VRu₃ [Pm3̄m] by GGA-PBEsol → E_form -0.07 eV atom⁻¹
La₄O₂TeS₃ [Cm] by r²SCAN → E_form -2.84 eV atom⁻¹